First-principles data

CuAgAuAl [F-43m] by r2SCAN → nearest-neighbour bond length d(Ag–Al) 2.69 Å, nearest-neighbour bond length d(Cu–Ag) 2.69 Å, nearest-neighbour bond length d(Cu–Au) 2.69 Å
Rb2KSbSe4 [#121] by r²SCAN+rVV10 → nearest-neighbour bond length d(Sb–Se) 2.51 Å, nearest-neighbour bond length d(K–Se) 3.23 Å, nearest-neighbour bond length d(Rb–Se) 3.37 Å
ErMoO4F [#14] by r2SCAN → nearest-neighbour bond length d(Mo–O) 1.73 Å, nearest-neighbour bond length d(Er–F) 2.19 Å
NaEuSiO4 [#62] by r2SCAN → nearest-neighbour bond length d(Si–O) 1.62 Å, nearest-neighbour bond length d(Eu–O) 2.25 Å, nearest-neighbour bond length d(Na–O) 2.37 Å
Fe2Si3 [#60] by r2SCAN → nearest-neighbour bond length d(Fe–Si) 2.21 Å
Y3Al2Sn2 [Immm] by r2SCAN → first-neighbor distance r(Al–Al) 2.47 Å, nearest-neighbour bond length d(Al–Sn) 2.68 Å, nearest-neighbour bond length d(Y–Sn) 3.12 Å, nearest-neighbour bond length d(Y–Al) 3.17 Å
ScMg2Au [#216] by r2SCAN → nearest-neighbour bond length d(Mg–Au) 2.92 Å, first-neighbor distance r(Mg–Mg) 2.92 Å, nearest-neighbour bond length d(Sc–Mg) 2.92 Å
FrBiMgTe3 [#11] by r²SCAN+rVV10 → nearest-neighbour bond length d(Mg–Te) 2.78 Å, nearest-neighbour bond length d(Bi–Te) 2.97 Å, nearest-neighbour bond length d(Fr–Te) 3.90 Å